Calculated properties

Q: What does rev-vdW-DF2 give for S3SeW2 (#187) (P-6m2 ordering, 15% unlike pairs)?
A: The formation energy is -0.87 eV per atom.

Q: What does DFT-PBE give for AlGaN6Sc4 (#12)?
A: The formation energy is -1.41 eV per atom.

Q: What does PBE+D3 give for As2GaIn3P2 (#115)?
A: The formation energy is -0.28 eV per atom.

Task: estimate the PET-OMAD-S (machine-learned potential) result for Ge2N4SiTi (#82).
Answer: formation energy -0.39 eV per atom

Task: estimate the PET-OMat-S (machine-learned potential) result for AlGa4InN6 (#156).
Answer: formation energy -0.53 eV per atom

Task: estimate the MS2 result for HgSiNAs (P3m1) (remark: doubtful: it includes the strain energy of another functional's geometry).
Answer: formation energy 0.23 eV per atom

Task: estimate the rSCAN result for AsClO4Y4 (#10) (remark: doubtful: it includes the strain energy of another functional's geometry).
Answer: formation energy -3.34 eV per atom

Q: What does PET-OMat-S (machine-learned potential) give for AlBMn6Sb (#174)?
A: The formation energy is -0.07 eV per atom.